DFT results

formula, space group, functional, volume [Å³/atom]
rhombohedral Pd-Au-Al compound PdAu2Al4, "R-3m, no. 166", vdW-DF-C09, 18.1